{"compound": "[Cu(OH)3(H2O)2]⁻ in aqueous solution", "system": "square pyramidal, doublet", "method": "B3LYP-D4/C-PCM with 12 explicit outer waters", "average copper–hydroxide bond distance [angstrom]": 1.962, "average Cu–Ow bond distance [angstrom]": 2.280, "number of H-bonds donated by the solute to the outer waters": 4, "total number of HBs accepted from the outer solvating waters": 6}